an isolated slab of 3 cation layers cleaved from bulk Fm-3m fluorite CeO2 parallel to (100) (bare surfaces) was studied in r2SCAN+rVV10 (remark: not checked against measurements), where its tensile surface stress along the 5.43 Å in-plane lattice vector (compression negative) equals 0.84 N/m, its τ⊥ (surface stress normal to the 5.43 Å cell edge, tension positive) equals 0.84 N/m and its shear surface stress abs(f12) (axis 1 along the 5.43 Å lattice vector) equals 0.00 N/m.